compound & symmetry & case & method & density of states within about 0.2 eV of the Fermi level [states/eV per atom] \\
\hline
LaPtIn & P-62m & (10-10) surface, 13.4 Å film & GGA-PBE & 0.782 \\